Simulation summary

Formula & Symmetry & Method & Result \\
\hline
InGeP & P3m1 & r²SCAN & computed E_gap 0.31 eV \\
Pt9Pd6P2 & R-3 & r²SCAN & total magnetic moment per atom 0.00 μB/atom \\
ordered AgI0.75Cl0.25 & Pm-3m & r2SCAN+rVV10, averaged at 300 K & direction-averaged hole mass 0.45 m₀ \\
TlLi3Cl6 & P-31c & r²SCAN & electronic dielectric constant 3.35 \\